Simulation summary

Formula & Symmetry & Functional & Remark & Excess enthalpy over a mechanical mixture of C2/m Sr₂Ag₂ZrS₅ and C2/m Sr₂Ag₂ZrSe₅ [meV/atom] \\
\hline
Sr₂Ag₂ZrSe₃S₂ & C2/m, no. 12 & BLYP & doubtful: it includes the strain energy of another functional's geometry & 9.982 \\
Sr₂Ag₂ZrSe₄S & Cm, no. 8 & OFR2 & doubtful: it includes the strain energy of another functional's geometry & 3.180 \\